When the Σ3 (112) symmetric tilt grain boundary about the [11̄0] axis in CsCl-type RuAl, with an interstitial H (solute concentration per unit boundary area: 1.15 nm⁻²) is calculated with RPBE (remark: not checked against measurements), the segregation energy from the same sort of site in bulk RuAl (negative if bound) at the most stable site is -0.29 eV.